Sn2In (#12)
functional: DFT-r2SCAN
field gradient Vzz (In): -2.46 ×10²¹ V/m²
field gradient's asymmetry (In): 0.50
quadrupole coupling size (In): 46.0 MHz
highest NQR line (In): 7.51 MHz
field gradient Vzz (Sn): -2.48 ×10²¹ V/m²
field gradient's asymmetry (Sn): 0.94